{"formula": "NiPd3Pt4", "sg": "#12", "xc": "DFT (r2SCAN)", "electronic density of states at the Fermi level N(EF) [per eV per atom]": 1.26}